Relaxed structures from a DFT study of these cases:
- N on C's site with added H near the interface of nitrided SiO2 on the polar faces of 4H-SiC
- N on C's site near the interface of nitrided SiO2 on the polar faces of 4H-SiC

They can include metastable forms and reference structures, such as a clean host or a free molecule. Learned potentials proposed many of the starting structures, and made any amorphous part.

A periodic cell (C82H3N14O62Si122, charge +1), relaxed in HSE06:
283
Lattice="11.0972 0 0 -0.4268 11.089 0 -0.4669 -0.38 26.8402" pbc="T T T"
C 7.992 0.7 0.563
C 2.033 2.059 0.734
C 3.287 7.291 0.706
C 0.204 7.943 0.695
C 10.131 2.938 0.822
C 6.338 6.515 0.764
C 1.215 5.056 0.89
N 8.375 8.787 0.917
N 5.406 9.568 0.898
N 10.547 10.969 0.927
N 5.008 1.376 0.955
N 7.097 3.606 0.999
N 4.195 4.281 1.004
N 9.248 5.821 1.036
N 2.451 10.248 0.972
Si 9.731 1.134 1.325
Si 5.027 7.853 1.298
Si 1.991 8.549 1.347
Si 10.048 9.286 1.313
Si 7.105 10.009 1.272
Si 1.579 0.324 1.374
Si 6.685 1.9 1.367
Si 3.761 2.587 1.383
Si 0.766 3.328 1.443
Si 8.777 4.134 1.45
Si 2.947 5.516 1.441
Si 8.046 7.075 1.419
Si 4.14 10.758 1.384
Si 5.844 4.777 1.453
Si -0.161 6.247 1.482
C 9.687 1.132 3.235
C 4.993 7.772 3.215
C 1.99 8.497 3.25
C 10.128 9.238 3.232
C 7.129 10.029 3.203
C 1.579 0.378 3.271
C 6.713 1.855 3.261
C 3.714 2.589 3.283
C 0.747 3.33 3.315
C 8.832 4.086 3.319
C 5.857 4.828 3.32
C 2.883 5.564 3.312
C -0.12 6.286 3.336
C 7.978 7.056 3.296
C 4.141 10.733 3.275
Si 6.278 0.14 3.889
Si 3.285 0.868 3.903
Si 0.302 1.602 3.895
Si 8.408 2.352 3.9
Si 5.43 3.089 3.908
Si 2.455 3.83 3.922
Si 10.547 4.559 3.931
Si 7.557 5.328 3.932
Si 4.584 6.063 3.915
Si 1.59 6.785 3.917
Si 9.689 7.536 3.914
Si 6.698 8.297 3.869
Si 3.711 9.003 3.873
Si 0.723 9.74 3.883
Si 8.837 10.485 3.855
C 6.274 0.138 5.792
C 3.283 0.871 5.816
C 0.306 1.601 5.804
C 8.415 2.349 5.794
C 5.434 3.091 5.799
C 2.449 3.836 5.807
C 10.55 4.566 5.812
C 7.558 5.324 5.813
C 4.581 6.063 5.802
C 1.587 6.792 5.808
C 9.689 7.536 5.803
C 6.695 8.282 5.779
C 3.711 9.002 5.782
C 0.728 9.742 5.801
C 8.835 10.478 5.763
Si 1.582 0.37 6.378
Si 9.685 1.105 6.392
Si 6.709 1.859 6.419
Si 3.731 2.607 6.409
Si 0.739 3.34 6.406
Si 8.833 4.084 6.409
Si 5.853 4.824 6.423
Si 2.878 5.566 6.416
Si -0.128 6.302 6.412
Si 7.978 7.049 6.42
Si 4.996 7.782 6.419
Si 2.013 8.509 6.421
Si 10.111 9.255 6.41
Si 7.125 9.996 6.407
Si 4.144 10.723 6.411
N 1.585 0.366 8.28
C 9.71 1.1 8.272
C 6.712 1.861 8.308
C 3.726 2.59 8.288
C 0.74 3.315 8.288
C 8.829 4.088 8.28
C 5.846 4.818 8.312
C 2.876 5.567 8.295
C -0.131 6.303 8.288
C 7.985 7.048 8.313
C 4.99 7.78 8.311
C 1.996 8.53 8.32
C 10.133 9.27 8.304
C 7.122 9.997 8.302
C 4.12 10.736 8.309
Si -0.134 -0.112 8.943
Si 7.988 0.625 8.938
Si 5.005 1.368 8.943
Si 2.041 2.095 8.892
Si 10.089 2.84 8.868
Si 7.132 3.594 8.939
Si 1.168 5.095 8.892
Si 9.267 5.804 8.935
Si 6.272 6.547 8.947
Si 8.408 8.775 8.943
Si 4.142 4.332 8.952
Si 3.29 7.283 8.961
Si 0.29 8.013 8.956
Si 5.416 9.493 8.95
Si 2.444 10.223 8.964
C 2.041 2.052 10.73
C 10.083 2.836 10.71
C 1.165 5.106 10.747
C -0.096 -0.095 10.823
C 7.991 0.633 10.828
C 4.994 1.367 10.829
C 7.138 3.599 10.828
C 9.271 5.801 10.832
C 6.273 6.546 10.837
C 8.414 8.782 10.829
C 5.411 9.485 10.843
C 2.414 10.237 10.85
C 4.144 4.327 10.854
C 3.277 7.271 10.86
C 0.277 8.014 10.855
Si 0.727 3.335 11.139
Si 9.708 1.148 11.435
Si 6.702 1.876 11.441
Si 8.864 4.066 11.439
Si 7.989 7.047 11.436
Si 1.589 0.395 11.516
Si 3.708 2.6 11.46
Si 5.865 4.822 11.481
Si 2.843 5.54 11.494
Si -0.123 6.272 11.492
Si 4.985 7.75 11.496
Si 1.98 8.49 11.485
Si 10.117 9.276 11.475
Si 7.118 10 11.455
Si 4.143 10.73 11.46
C 0.739 3.324 12.86
C 9.729 1.169 13.325
C 6.683 1.885 13.303
C 7.999 7.06 13.294
C 7.107 10.01 13.334
C 4.133 10.712 13.342
C 3.686 2.611 13.361
C 8.905 4.048 13.35
C 5.906 4.832 13.389
C 2.823 5.501 13.423
C -0.128 6.25 13.436
C 4.967 7.721 13.411
C 1.966 8.486 13.361
C 10.112 9.315 13.375
C 1.591 0.416 13.483
Si 6.254 0.163 13.942
Si 0.358 1.84 13.888
Si 8.406 2.357 13.92
Si 2.211 3.735 13.88
Si -0.371 4.38 13.891
Si 7.667 5.333 13.921
Si 3.681 8.982 13.924
Si 8.799 10.554 13.941
Si 3.336 0.89 14.001
Si 5.422 3.129 13.989
Si 9.677 7.583 13.954
Si 6.699 8.264 13.967
Si 4.552 5.959 14.056
Si 1.566 6.732 14.083
Si 0.717 9.74 14.065
C 0.735 3.296 15.173
H 6.712 8.262 15.446
O 7.966 5.458 15.527
O 3.48 8.944 15.542
O 3.64 0.972 15.618
O 8.391 2.187 15.554
O 8.546 10.741 15.569
N 6.297 0.416 15.678
N 5.371 3.107 15.744
O 4.547 5.671 15.69
N 9.506 7.785 15.661
N 0.735 9.429 15.802
N 1.633 6.8 15.854
Si 7.919 0.756 16.188
Si 5.054 1.47 16.288
H 0.717 3.269 16.26
Si 2.128 8.441 16.287
Si 8.995 6.326 16.427
Si 5.016 4.497 16.736
O 10.367 5.452 16.68
Si -0.619 8.783 16.692
Si 0.613 6.262 17.176
O 6.131 5.182 17.699
O 8.227 6.774 17.743
O 0.031 7.689 17.709
O 7.908 0.869 17.763
O 3.931 3.931 17.838
O 2.582 8.439 17.81
O 9.788 9.707 17.819
O 4.901 1.52 17.9
Si 6.884 6.35 18.523
O 1.155 5.662 18.601
O 5.967 7.673 18.695
O 0.278 0.667 18.831
Si 3.997 2.585 18.755
O 2.514 1.988 18.951
Si 10.017 10.481 19.218
Si 7.619 0.376 19.266
O 6.025 10.337 19.305
Si 2.463 8.86 19.351
O 2.066 10.425 19.371
Si 1.721 0.746 19.568
Si 5.533 8.839 19.735
O 8.996 -0.263 19.767
O 7.45 5.806 19.924
Si 0.684 6.378 20.025
O 3.944 8.775 19.973
O 7.415 1.719 20.133
O 10.147 6.204 20.12
O 1.426 7.84 20.075
O 4.616 2.782 20.223
O -0.376 9.832 20.563
Si 8.81 5.504 20.747
O 8.926 3.877 20.848
O 6.212 8.467 21.143
O 1.425 0.878 21.167
Si 7.916 2.7 21.331
O 1.195 5.672 21.396
Si 5.128 2.609 21.743
Si 0.212 10.696 21.83
O 6.546 3.38 21.883
O 5.443 1.074 22.176
O 8.571 6.104 22.22
O 7.62 10.414 22.162
O 8.637 1.835 22.498
Si 6.618 9.206 22.502
O 10.532 0.072 22.774
O 3.997 3.12 22.76
O 1.261 9.932 22.803
Si 8.974 0.333 23
Si 1.298 5.779 22.999
O 5.341 9.816 23.272
O 7.35 8.148 23.43
Si 5.292 0.236 23.55
O 1.842 4.367 23.53
Si 7.736 6.597 23.487
O 2.346 6.914 23.463
O 6.4 5.704 23.688
O -0.085 6.112 23.756
O 3.734 0.212 23.891
Si 3.191 3.664 24.035
Si 2.037 10.363 24.163
O 8.625 0.02 24.57
O 4.584 7.319 24.71
O 6.144 0.868 24.799
O 4.196 4.686 24.785
Si 5.293 5.866 24.839
O 8.644 6.532 24.804
Si 2.988 7.525 24.801
O 2.552 9.055 24.935
O 1.519 0.141 25.141
O 2.65 2.548 25.078
Si 10.128 6.049 25.105
O -0.045 2.17 25.237
O 8.279 2.366 25.375
Si 7.608 0.866 25.517
O 9.982 4.474 25.499
Si 1.434 1.661 25.689
Si 9.74 2.914 25.84
O 2.534 6.72 26.147
O -0.3 7.139 26.147
O 6.109 5.867 26.23
H 0.785 4.68 26.64

A periodic cell (C82H3N14O62Si122, charge -1), relaxed in HSE06:
283
Lattice="11.0972 0 0 -0.4268 11.089 0 -0.4669 -0.38 26.8402" pbc="T T T"
C 7.984 0.704 0.558
C 2.027 2.066 0.73
C 3.283 7.297 0.712
C 0.2 7.949 0.7
C 10.125 2.943 0.819
C 6.331 6.523 0.77
N 5.001 1.381 0.949
C 1.208 5.065 0.88
N 8.37 8.79 0.91
N 5.399 9.571 0.894
N 10.538 10.974 0.917
N 7.091 3.612 0.99
N 4.189 4.287 0.995
N 9.243 5.828 1.026
N 2.444 10.254 0.963
Si 9.724 1.136 1.332
Si 5.02 7.86 1.316
Si 10.041 9.292 1.324
Si 7.098 10.01 1.281
Si 1.571 0.328 1.382
Si 6.676 1.907 1.374
Si 3.756 2.592 1.394
Si 0.761 3.339 1.446
Si 2.94 5.52 1.446
Si 8.042 7.08 1.428
Si 1.986 8.556 1.36
Si 4.132 10.763 1.396
Si 8.77 4.141 1.457
Si 5.838 4.78 1.46
Si -0.167 6.254 1.49
C 9.674 1.139 3.226
C 4.988 7.777 3.218
C 10.122 9.245 3.229
C 7.124 10.035 3.196
C 1.568 0.389 3.261
C 6.705 1.86 3.256
C 3.705 2.594 3.281
C 0.741 3.342 3.305
C 8.825 4.093 3.316
C 5.851 4.831 3.318
C 2.877 5.569 3.304
C -0.126 6.293 3.332
C 7.975 7.061 3.294
C 1.983 8.505 3.25
C 4.132 10.74 3.275
Si 6.273 0.143 3.898
Si 3.27 0.874 3.92
Si 0.289 1.615 3.897
Si 8.399 2.357 3.907
Si 5.421 3.091 3.919
Si 2.448 3.837 3.934
Si 10.541 4.568 3.939
Si 7.55 5.334 3.941
Si 4.576 6.064 3.923
Si 1.587 6.789 3.926
Si 9.686 7.544 3.925
Si 6.696 8.304 3.879
Si 3.704 9.01 3.891
Si 0.716 9.755 3.899
Si 8.83 10.492 3.866
C 6.273 0.138 5.784
C 3.261 0.876 5.813
C 0.283 1.623 5.774
C 8.4 2.356 5.791
C 5.425 3.092 5.8
C 2.442 3.842 5.809
C 10.541 4.578 5.811
C 7.552 5.329 5.814
C 4.575 6.059 5.795
C 1.585 6.791 5.8
C 9.687 7.544 5.804
C 6.697 8.287 5.771
C 3.707 9.005 5.787
C 0.721 9.765 5.795
C 8.827 10.484 5.764
Si 1.551 0.398 6.425
Si 9.677 1.115 6.399
Si 6.697 1.855 6.429
Si 3.719 2.601 6.424
Si 0.728 3.346 6.416
Si 8.827 4.088 6.414
Si 5.845 4.825 6.434
Si 2.877 5.573 6.442
Si -0.125 6.313 6.423
Si 7.976 7.056 6.431
Si 5.003 7.774 6.423
Si 1.992 8.517 6.427
Si 10.115 9.266 6.423
Si 7.119 9.996 6.431
Si 4.135 10.739 6.421
N 1.437 0.506 8.201
C 9.677 1.107 8.275
C 6.707 1.858 8.314
C 3.712 2.587 8.295
C 0.733 3.349 8.294
C 8.824 4.09 8.282
C 5.849 4.8 8.318
C 2.896 5.576 8.311
C -0.131 6.306 8.295
C 8.003 7.044 8.319
C 5.041 7.734 8.278
C 1.955 8.461 8.272
C 10.133 9.283 8.309
C 7.118 9.977 8.315
C 4.186 10.767 8.27
Si -0.1 -0.08 8.903
Si 7.975 0.607 8.932
Si 4.994 1.359 8.929
Si 2.009 2.059 8.859
Si 10.09 2.84 8.858
Si 7.133 3.58 8.935
Si 4.13 4.324 8.948
Si 1.186 5.11 8.889
Si 9.279 5.802 8.932
Si 6.288 6.531 8.931
Si 0.294 8.024 8.939
Si 8.415 8.785 8.938
Si 3.328 7.37 8.987
Si 5.341 9.45 8.977
Si 2.857 9.816 9.152
C 2.047 2.038 10.718
C 10.092 2.829 10.708
C -0.083 -0.1 10.809
C 7.999 0.622 10.832
C 5.001 1.345 10.833
C 7.147 3.585 10.83
C 1.176 5.097 10.753
C 9.283 5.792 10.833
C 6.287 6.532 10.835
C 8.434 8.772 10.835
C 4.154 4.308 10.859
C 3.291 7.241 10.892
C 0.299 8.009 10.859
C 5.445 9.472 10.876
C 2.448 10.203 10.928
Si 0.742 3.321 11.126
Si 9.723 1.135 11.417
Si 6.708 1.858 11.432
Si 3.712 2.577 11.444
Si 8.874 4.056 11.427
Si 8 7.04 11.426
Si 1.606 0.377 11.489
Si 5.872 4.811 11.469
Si 2.856 5.521 11.497
Si -0.107 6.268 11.479
Si 4.995 7.741 11.496
Si 2.006 8.464 11.518
Si 10.139 9.273 11.457
Si 7.14 9.989 11.46
Si 4.17 10.704 11.494
C 0.751 3.31 12.854
C 9.741 1.159 13.32
C 6.695 1.873 13.307
C 8.915 4.04 13.346
C 8.012 7.049 13.296
C 3.696 2.594 13.363
C 5.916 4.82 13.39
C 2.834 5.479 13.442
C -0.117 6.239 13.44
C 4.984 7.707 13.426
C 1.977 8.462 13.401
C 10.128 9.306 13.378
C 7.131 10.001 13.353
C 4.157 10.701 13.381
C 1.601 0.406 13.495
Si 0.369 1.826 13.881
Si 8.421 2.348 13.908
Si 2.22 3.718 13.878
Si -0.36 4.367 13.877
Si 7.677 5.321 13.911
Si 9.692 7.573 13.943
Si 3.699 8.966 13.939
Si 8.821 10.547 13.94
Si 6.275 0.151 13.951
Si 3.346 0.877 14.007
Si 5.43 3.115 13.977
Si 6.715 8.253 13.968
Si 4.564 5.949 14.052
Si 1.576 6.71 14.089
Si 0.729 9.733 14.067
C 0.736 3.286 15.169
H 6.738 8.244 15.45
O 7.971 5.444 15.528
O 3.653 0.968 15.635
O 8.408 2.19 15.551
O 3.499 8.922 15.565
O 8.578 10.744 15.58
N 6.322 0.412 15.696
N 5.384 3.099 15.745
O 4.567 5.67 15.698
N 9.523 7.768 15.662
N 0.744 9.42 15.82
N 1.634 6.781 15.873
Si 7.945 0.759 16.18
Si 5.072 1.463 16.285
H 0.713 3.26 16.257
Si 2.134 8.426 16.282
Si 9 6.314 16.418
Si 5.025 4.487 16.724
O 10.364 5.436 16.711
Si -0.609 8.766 16.692
Si 0.612 6.253 17.183
O 6.133 5.164 17.713
O 8.23 6.765 17.738
O 0.029 7.677 17.729
O 7.941 0.878 17.763
O 3.935 3.927 17.835
O 2.578 8.429 17.817
O 9.785 9.685 17.829
O 4.92 1.517 17.905
Si 6.887 6.343 18.511
O 1.156 5.656 18.617
Si 4.005 2.581 18.743
O 5.971 7.668 18.689
O 0.286 0.654 18.822
O 2.522 1.981 18.948
Si 10.019 10.471 19.211
Si 7.633 0.38 19.253
Si 2.469 8.855 19.349
O 6.04 10.335 19.294
O 2.075 10.421 19.387
Si 1.725 0.741 19.561
Si 5.542 8.839 19.722
O 9.006 -0.254 19.774
O 7.448 5.812 19.925
Si 0.682 6.382 20.027
O 3.953 8.777 19.969
O 7.415 1.718 20.13
O 10.143 6.213 20.13
O 1.435 7.839 20.091
O 4.611 2.784 20.221
O -0.374 9.83 20.564
Si 8.806 5.509 20.747
O 8.922 3.88 20.845
O 6.22 8.47 21.133
O 1.416 0.884 21.159
Si 7.913 2.7 21.326
O 1.185 5.674 21.401
Si 5.123 2.611 21.738
Si 0.209 10.701 21.826
O 6.542 3.382 21.877
O 5.442 1.078 22.169
O 8.563 6.101 22.222
O 7.62 10.415 22.161
O 8.634 1.836 22.492
Si 6.616 9.208 22.495
O 10.527 0.076 22.769
O 3.993 3.124 22.756
O 1.26 9.942 22.798
Si 8.969 0.336 23.005
Si 1.287 5.785 23.005
O 5.335 9.819 23.255
O 7.341 8.146 23.423
Si 5.293 0.241 23.546
O 1.842 4.373 23.526
Si 7.731 6.596 23.492
O 2.327 6.927 23.464
O 6.398 5.701 23.689
O -0.098 6.11 23.758
O 3.733 0.221 23.877
Si 3.187 3.667 24.036
Si 2.035 10.374 24.161
O 8.618 0.018 24.568
O 4.577 7.322 24.668
O 6.148 0.868 24.787
O 4.194 4.689 24.777
Si 5.287 5.873 24.84
O 8.64 6.542 24.804
Si 2.985 7.533 24.8
O 2.558 9.066 24.922
O 1.513 0.153 25.127
O 2.644 2.547 25.066
Si 10.122 6.051 25.118
O -0.049 2.177 25.231
O 8.279 2.361 25.361
Si 7.606 0.865 25.53
O 9.967 4.473 25.483
Si 1.427 1.668 25.699
Si 9.734 2.915 25.848
O 2.545 6.731 26.143
O -0.303 7.145 26.143
O 6.094 5.892 26.226
H 0.781 4.691 26.631

A periodic cell (C82H3N14O62Si122, net moment 1 μB), relaxed in HSE06:
283
Lattice="11.0972 0 0 -0.4268 11.089 0 -0.4669 -0.38 26.8402" pbc="T T T"
C 7.992 0.7 0.562
C 2.033 2.06 0.731
C 3.289 7.291 0.709
C 0.206 7.943 0.698
C 10.133 2.937 0.823
C 6.338 6.517 0.766
C 1.216 5.057 0.888
N 8.377 8.785 0.913
N 5.408 9.566 0.896
N 10.547 10.968 0.92
N 5.008 1.376 0.952
N 7.098 3.607 0.995
N 4.196 4.282 0.998
N 9.249 5.822 1.032
N 2.452 10.248 0.965
Si 9.733 1.131 1.331
Si 5.028 7.854 1.308
Si 10.048 9.287 1.318
Si 7.107 10.007 1.278
Si 1.58 0.323 1.375
Si 6.685 1.901 1.371
Si 3.762 2.587 1.387
Si 0.768 3.329 1.448
Si 2.948 5.515 1.445
Si 8.048 7.075 1.423
Si 1.993 8.549 1.353
Si 4.141 10.757 1.389
Si 8.777 4.134 1.456
Si 5.845 4.777 1.456
Si -0.16 6.247 1.487
C 9.687 1.132 3.234
C 4.994 7.773 3.217
C 1.992 8.498 3.249
C 10.129 9.239 3.23
C 7.131 10.029 3.202
C 1.58 0.379 3.264
C 6.713 1.855 3.259
C 3.714 2.59 3.281
C 0.749 3.331 3.314
C 8.833 4.087 3.319
C 5.858 4.828 3.318
C 2.884 5.564 3.31
C -0.119 6.287 3.336
C 7.979 7.057 3.294
C 4.141 10.733 3.273
Si 6.278 0.14 3.894
Si 3.285 0.868 3.909
Si 0.305 1.601 3.901
Si 8.409 2.351 3.905
Si 5.43 3.089 3.912
Si 2.456 3.83 3.929
Si 10.549 4.56 3.938
Si 7.558 5.329 3.937
Si 4.585 6.062 3.919
Si 1.592 6.786 3.922
Si 9.69 7.537 3.919
Si 6.7 8.298 3.874
Si 3.711 9.004 3.881
Si 0.724 9.742 3.89
Si 8.839 10.485 3.862
C 6.278 0.137 5.79
C 3.285 0.871 5.811
C 0.31 1.599 5.802
C 8.414 2.349 5.794
C 5.435 3.093 5.797
C 2.451 3.833 5.81
C 10.552 4.569 5.814
C 7.56 5.324 5.814
C 4.582 6.062 5.803
C 1.589 6.79 5.807
C 9.689 7.537 5.802
C 6.697 8.282 5.779
C 3.711 9.004 5.785
C 0.731 9.746 5.798
C 8.839 10.479 5.766
Si 1.586 0.372 6.384
Si 9.691 1.112 6.4
Si 6.706 1.857 6.424
Si 3.736 2.598 6.416
Si 0.735 3.335 6.415
Si 8.836 4.082 6.414
Si 5.854 4.823 6.427
Si 2.878 5.565 6.42
Si -0.125 6.307 6.418
Si 7.98 7.05 6.424
Si 4.996 7.783 6.422
Si 2.006 8.51 6.43
Si 10.121 9.253 6.418
Si 7.128 9.998 6.411
Si 4.145 10.731 6.419
N 1.585 0.367 8.282
C 9.708 1.101 8.274
C 6.714 1.859 8.311
C 3.727 2.591 8.291
C 0.74 3.32 8.292
C 8.825 4.092 8.283
C 5.842 4.817 8.315
C 2.877 5.567 8.296
C -0.13 6.303 8.292
C 7.985 7.051 8.316
C 4.993 7.777 8.31
C 1.999 8.524 8.322
C 10.132 9.269 8.307
C 7.121 9.997 8.302
C 4.124 10.733 8.313
Si -0.141 -0.112 8.948
Si 7.995 0.622 8.936
Si 5.004 1.365 8.931
Si 2.037 2.1 8.891
Si 10.09 2.84 8.856
Si 7.131 3.592 8.936
Si 1.17 5.09 8.891
Si 9.268 5.805 8.934
Si 6.271 6.547 8.944
Si 0.292 8.016 8.943
Si 8.413 8.784 8.942
Si 5.409 9.493 8.948
Si 4.133 4.325 8.952
Si 3.289 7.289 8.958
Si 2.451 10.211 8.967
C 2.039 2.052 10.735
C 10.082 2.835 10.706
C 1.163 5.106 10.749
C -0.101 -0.095 10.831
C 7.989 0.633 10.829
C 4.992 1.365 10.827
C 7.136 3.598 10.829
C 9.269 5.802 10.833
C 6.272 6.545 10.839
C 8.413 8.781 10.832
C 5.411 9.485 10.845
C 4.142 4.326 10.856
C 3.276 7.27 10.861
C 0.276 8.016 10.853
C 2.414 10.235 10.856
Si 0.728 3.333 11.134
Si 9.706 1.147 11.43
Si 6.699 1.874 11.436
Si 8.864 4.064 11.432
Si 7.988 7.048 11.433
Si 1.587 0.394 11.515
Si 3.705 2.597 11.456
Si 5.863 4.822 11.477
Si 2.841 5.539 11.49
Si -0.123 6.275 11.485
Si 4.982 7.752 11.492
Si 1.98 8.491 11.481
Si 10.116 9.277 11.471
Si 7.118 10.001 11.452
Si 4.14 10.727 11.457
C 0.736 3.322 12.858
C 9.727 1.17 13.326
C 6.681 1.885 13.304
C 8.903 4.049 13.349
C 7.997 7.059 13.296
C 7.106 10.009 13.336
C 4.132 10.712 13.345
C 3.685 2.61 13.364
C 5.905 4.831 13.39
C 2.822 5.5 13.426
C -0.13 6.25 13.437
C 4.966 7.72 13.412
C 1.963 8.485 13.365
C 10.111 9.313 13.378
C 1.589 0.416 13.495
Si 6.252 0.162 13.939
Si 0.356 1.84 13.888
Si 8.405 2.357 13.916
Si 2.209 3.734 13.876
Si -0.373 4.38 13.885
Si 7.665 5.331 13.917
Si 3.68 8.982 13.921
Si 8.8 10.554 13.937
Si 3.334 0.889 14.003
Si 5.42 3.128 13.984
Si 9.676 7.582 13.95
Si 6.697 8.264 13.964
Si 4.551 5.96 14.052
Si 1.564 6.731 14.079
Si 0.715 9.741 14.065
C 0.732 3.3 15.172
H 6.712 8.26 15.444
O 7.964 5.454 15.529
O 3.48 8.942 15.543
O 3.64 0.972 15.624
O 8.389 2.19 15.554
O 8.548 10.742 15.571
N 6.298 0.415 15.681
N 5.372 3.106 15.745
O 4.549 5.674 15.692
N 9.507 7.779 15.663
N 0.734 9.428 15.808
N 1.63 6.798 15.858
Si 7.92 0.757 16.181
Si 5.056 1.47 16.285
H 0.714 3.274 16.259
Si 2.127 8.44 16.282
Si 8.994 6.322 16.423
Si 5.015 4.496 16.73
O 10.364 5.448 16.693
Si -0.619 8.778 16.691
Si 0.611 6.262 17.175
O 6.127 5.178 17.704
O 8.228 6.769 17.743
O 0.029 7.687 17.716
O 7.912 0.87 17.76
O 3.93 3.932 17.838
O 2.579 8.443 17.809
O 9.783 9.699 17.823
O 4.905 1.52 17.9
Si 6.884 6.347 18.519
O 1.155 5.663 18.604
O 5.97 7.672 18.695
O 0.283 0.661 18.824
Si 3.999 2.586 18.751
O 2.516 1.988 18.953
Si 10.017 10.479 19.213
Si 7.623 0.379 19.26
Si 2.465 8.86 19.348
O 6.031 10.336 19.306
O 2.072 10.426 19.381
Si 1.722 0.746 19.566
Si 5.537 8.838 19.733
O 9.001 -0.251 19.768
O 7.448 5.806 19.924
Si 0.682 6.38 20.023
O 3.947 8.774 19.97
O 7.413 1.721 20.129
O 10.144 6.207 20.121
O 1.429 7.841 20.078
O 4.616 2.783 20.221
O -0.376 9.833 20.562
Si 8.808 5.506 20.747
O 8.926 3.878 20.847
O 6.212 8.466 21.142
O 1.417 0.883 21.163
Si 7.915 2.7 21.328
O 1.19 5.675 21.396
Si 5.128 2.609 21.741
Si 0.21 10.698 21.828
O 6.546 3.382 21.881
O 5.446 1.076 22.173
O 8.569 6.104 22.219
O 7.622 10.411 22.159
O 8.636 1.833 22.493
Si 6.618 9.205 22.501
O 10.529 0.071 22.773
O 3.995 3.119 22.756
O 1.262 9.936 22.797
Si 8.971 0.332 23.002
Si 1.293 5.78 23
O 5.341 9.818 23.267
O 7.348 8.145 23.428
Si 5.295 0.239 23.549
O 1.844 4.368 23.523
Si 7.736 6.595 23.49
O 2.337 6.919 23.463
O 6.402 5.701 23.687
O -0.091 6.108 23.756
O 3.735 0.216 23.881
Si 3.19 3.664 24.034
Si 2.038 10.367 24.16
O 8.62 0.016 24.567
O 4.582 7.319 24.685
O 6.147 0.869 24.795
O 4.196 4.686 24.778
Si 5.292 5.868 24.837
O 8.645 6.533 24.804
Si 2.988 7.528 24.799
O 2.558 9.059 24.925
O 1.519 0.145 25.131
O 2.648 2.546 25.07
Si 10.128 6.047 25.112
O -0.045 2.171 25.234
O 8.283 2.361 25.369
Si 7.609 0.864 25.525
O 9.978 4.471 25.492
Si 1.433 1.662 25.693
Si 9.74 2.912 25.847
O 2.544 6.724 26.144
O -0.298 7.139 26.145
O 6.103 5.878 26.226
H 0.786 4.681 26.639
